Task: estimate the r2SCAN+U result for Tl₂Pb₂Cu₂GeSiO₈ (P1̄, no. 2).
Answer: shear modulus G 12 GPa and Young's modulus (Y) 30 GPa